Calculated properties

compound  symmetry  theory  total-energy difference E − E(ordered P-62c) [meV/atom]
Ga6IrTeSe  P-6  DFT (PBEsol)  3.777